Calculated properties

1. La4Ge2C (space group Cmce): r2SCAN barycentre of the filled part of the Ge 4p band referenced to the Fermi energy -1.28 eV, 2p orbital population per C atom (occupied states) 3.1, barycentre of the filled part of the C 2p band referenced to the Fermi energy -1.58 eV